DFT results

compound	space group	system	method	remark	result	observed
LaAg	Pm-3m	constrained to the ScAg lattice	DFT (r2SCAN)	-	density of states within about 0.2 eV of the Fermi level 0.923 states/eV per atom; mean Fermi velocity 6.066 10⁵ m/s; Drude plasma energy (mean over directions) 7.288 eV; resistivity times mean free path, ρλ (mean over directions) 6.591 10⁻¹⁶ Ω m²	-
Y2Si	R-3m	-	DFT (PBE)	-	density of states within about 0.2 eV of the Fermi level 1.097 states/eV per atom; mean Fermi velocity 2.484 10⁵ m/s	-
cubic zirconium carbide	-	+3% [110] uniaxial strain, lateral dimensions fixed	DFT (PBEsol)	-	density of states within about 0.2 eV of the Fermi level 0.156 states/eV per atom; mean Fermi velocity 5.391 10⁵ m/s; Drude plasma energy (mean over directions) 3.205 eV; resistivity times mean free path, ρλ (mean over directions) 30.47 10⁻¹⁶ Ω m²; energy relative to the unstrained cell 15.50 meV/atom; uniaxial stress, positive in tension 12.62 GPa	-
MgPtSb	F-43m	constrained to the MgAgSb lattice	DFT-LDA	-	density of states within about 0.2 eV of the Fermi level 0.427 states/eV per atom; mean Fermi velocity 7.630 10⁵ m/s	-
Ru3Al	Fm-3m	-	DFT (PBE)	-	density of states within about 0.2 eV of the Fermi level 0.919 states/eV per atom; mean Fermi velocity 2.219 10⁵ m/s; spin polarisation near the Fermi level -9.49 %; largest spin moment on one atom 0.984 μB	-
TaHfC2	P-3m1	constrained to the TaNbC2 lattice	DFT (r2SCAN)	-	density of states within about 0.2 eV of the Fermi level 0.255 states/eV per atom; mean Fermi velocity 6.630 10⁵ m/s	-
NiAgIr2	P4/mmm	constrained to the NiAgCu2 lattice	DFT (PBE)	-	density of states within about 0.2 eV of the Fermi level 1.209 states/eV per atom; largest spin moment on one atom 0.000 μB	-
beta′-CuZn	-	(111) plane strained biaxially by +2%	DFT (PBE)	-	density of states within about 0.2 eV of the Fermi level 0.256 states/eV per atom; mean Fermi velocity 13.20 10⁵ m/s; Drude plasma energy (mean over directions) 9.495 eV; Drude plasma energy (in the basal plane) 9.474 eV; Drude plasma energy (along c) 9.537 eV; resistivity times mean free path, ρλ (mean over directions) 7.399 10⁻¹⁶ Ω m²	-
TiTaRhAl	P4mm	-	DFT (PBEsol)	-	density of states within about 0.2 eV of the Fermi level 0.637 states/eV per atom; mean Fermi velocity 2.978 10⁵ m/s; shear modulus (Hill average) 86.42 GPa; Young's modulus (Hill average) 221.4 GPa; elastic constant C11 339.4 GPa; elastic constant C12 79.41 GPa	-
Ti3CdC	Pm-3m	-	DFT (r2SCAN)	-	density of states within about 0.2 eV of the Fermi level 0.659 states/eV per atom; shear modulus (Hill average) 109.7 GPa; Young's modulus (Hill average) 266.4 GPa; elastic constant C11 328.8 GPa; elastic constant C12 68.58 GPa; elastic constant C44 97.88 GPa	-
Ge2SiC	P-4m2	-2% uniaxial strain along [001]	PBE+D3	-	density of states within about 0.2 eV of the Fermi level 0.042 states/eV per atom; energy relative to the unstrained cell 3.443 meV/atom; uniaxial stress, positive in tension -3.284 GPa	-
HfTiGe2	P4/mmm	-	DFT (r2SCAN)	-	density of states within about 0.2 eV of the Fermi level 0.236 states/eV per atom; mean Fermi velocity 4.060 10⁵ m/s; shear modulus (Hill average) 47.15 GPa; Young's modulus (Hill average) 124.8 GPa; elastic constant C11 179.8 GPa; elastic constant C12 129.5 GPa	-
EuGe2-type calcium disilicide	P-3m1	-	WC	-	density of states within about 0.2 eV of the Fermi level 0.197 states/eV per atom; mean Fermi velocity 6.452 10⁵ m/s	-
Nb2AlC MAX phase	-	at a pressure of 6 GPa	DFT (PBE)	-	density of states within about 0.2 eV of the Fermi level 0.386 states/eV per atom	-
rock-salt LaTe	Fm-3m	-	DFT (PBE)	-	density of states within about 0.2 eV of the Fermi level 0.726 states/eV per atom; mean Fermi velocity 6.165 10⁵ m/s; Drude plasma energy (mean over directions) 4.788 eV; resistivity times mean free path, ρλ (mean over directions) 14.13 10⁻¹⁶ Ω m²	-
Li3Ga2	R-3m	-	DFT (PBE)	-	density of states within about 0.2 eV of the Fermi level 0.182 states/eV per atom	-
LuAuGe	P63mc	at a pressure of 4 GPa	DFT (PBEsol)	doubtful	density of states within about 0.2 eV of the Fermi level 0.141 states/eV per atom	-
TiAgIn2	P3m1	-	optB88-vdW	-	density of states within about 0.2 eV of the Fermi level 0.738 states/eV per atom; mean Fermi velocity 2.686 10⁵ m/s	-
AlB2-type niobium diboride	-	-	DFT (PBEsol)	-	density of states within about 0.2 eV of the Fermi level 0.330 states/eV per atom; mean Fermi velocity 8.351 10⁵ m/s; shear modulus (Hill average) 217.6 GPa; Young's modulus (Hill average) 526.7 GPa; elastic constant C11 617.2 GPa; elastic constant C12 124.8 GPa	Young's modulus 637 GPa (298 K)
L21 YPd2Sn	-	-	optB88-vdW	-	density of states within about 0.2 eV of the Fermi level 0.545 states/eV per atom; mean Fermi velocity 5.225 10⁵ m/s	-
vanadium	Im-3m	+1.5% [001] uniaxial strain, lateral dimensions fixed	DFT (r2SCAN)	-	density of states within about 0.2 eV of the Fermi level 1.689 states/eV per atom; mean Fermi velocity 4.061 10⁵ m/s; Drude plasma energy (mean over directions) 8.079 eV; Drude plasma energy (in the basal plane) 8.109 eV; Drude plasma energy (along c) 8.018 eV; resistivity times mean free path, ρλ (mean over directions) 3.562 10⁻¹⁶ Ω m²	unstrained V (Im-3m): plasma energy 5.2 eV, plasma energy 4.92 eV (from infrared Drude fit, optical)
WC-type vanadium nitride	-	-	DFT (PBE)	-	density of states within about 0.2 eV of the Fermi level 0.157 states/eV per atom; mean Fermi velocity 2.420 10⁵ m/s; shear modulus (Hill average) 257.8 GPa; Young's modulus (Hill average) 614.7 GPa; elastic constant C11 618.9 GPa; elastic constant C12 190.7 GPa	VN (NaCl type, Fm-3m): shear modulus 142 GPa; VN (cubic, Fm-3m): Young's modulus 380 GPa (298 K)
TiMoZrC	P63mc	-	DFT (PBEsol)	-	density of states within about 0.2 eV of the Fermi level 1.145 states/eV per atom	-
L12 AgPt3	Pm-3m	-	DFT (PBEsol)	-	density of states within about 0.2 eV of the Fermi level 0.874 states/eV per atom; mean Fermi velocity 4.034 10⁵ m/s; shear modulus (Hill average) 74.86 GPa; Young's modulus (Hill average) 203.5 GPa; elastic constant C11 307.2 GPa; elastic constant C12 208.3 GPa	-
A15 Nb3Sb	-	-	DFT (PBEsol)	doubtful	density of states within about 0.2 eV of the Fermi level 0.485 states/eV per atom	-
copper dialuminide	P-3m1	-	DFT (PBE)	-	density of states within about 0.2 eV of the Fermi level 0.269 states/eV per atom	-
θ-tantalum nitride	P-6m2	-	LDA (VWN)	-	density of states within about 0.2 eV of the Fermi level 0.039 states/eV per atom	-
L12 scandium trialuminide	-	-	DFT (r2SCAN)	-	density of states within about 0.2 eV of the Fermi level 0.286 states/eV per atom	-
delafossite PtCoO2	-	-	DFT (PBEsol)	-	density of states within about 0.2 eV of the Fermi level 0.200 states/eV per atom; mean Fermi velocity 5.745 10⁵ m/s	-
titanium	P6/mmm	-1% uniaxial strain parallel to [1-100]	DFT-LDA	-	density of states within about 0.2 eV of the Fermi level 0.974 states/eV per atom; mean Fermi velocity 2.466 10⁵ m/s; energy relative to the unstrained cell 0.888 meV/atom; uniaxial stress, positive in tension -1.510 GPa	-
PbGaSiH	P3m1	-	DFT (r2SCAN)	doubtful: it relaxed to a cell whose proportions differ from the given one's by over 8%	density of states within about 0.2 eV of the Fermi level 0.240 states/eV per atom; mean Fermi velocity 5.546 10⁵ m/s	-
lanthanum hexaboride	Pm-3m	(001) plane strained biaxially by -0.8%	DFT (PBEsol)	-	density of states within about 0.2 eV of the Fermi level 0.127 states/eV per atom; energy relative to the unstrained cell 2.069 meV/atom; mean in-plane stress, positive in tension -4.227 GPa	-